Calculated properties

Compound & Space group & Functional & Phonon energy ħω below which 50% of the resistivity ρ(77 K) arises [meV] \\
\hline
LaIrGe$_3$ & No. 107 & PBEsol + SOC & 12 \\